Calculated properties

Calculations on the gas-phase dissociative electron attachment e⁻ + ZrCl(NMe2) → Zr(NMe2) + Cl⁻ with CCSD(T)//ωB97X-D3(BJ) (remark: not checked against measurements; a ground state's spin is unsure) yield a thermochemical threshold at 0 K of 1.56 eV. With r²SCAN-D4//ωB97X-D3(BJ), we obtain for dissociative electron ionisation of an isolated HfO(OH)$_{2}$ molecule into Hf(OH)$_{2}$⁺, atomic oxygen and 2 outgoing electrons (remark: not checked against measurements) a thermochemical threshold at 0 K of 13.53 eV. Calculations on the CrI + I⁺ + 2e⁻ channel in the electron ionization of gas-phase CrI$_{2}$ with B2GP-PLYP-D3(BJ)//ωB97X-D3(BJ) (remark: not checked against measurements; includes a large, rough spin-orbit shift) yield a thermochemical threshold at 0 K of 12.64 eV. Calculations on the Rh(CO)$_{2}$ + H⁻ channel of DEA to gaseous RhH(CO)$_{2}$ with PBE0-D3(BJ)//ωB97X-D3(BJ) (remark: not checked against measurements) yield a thermochemical threshold at 0 K of 2.20 eV.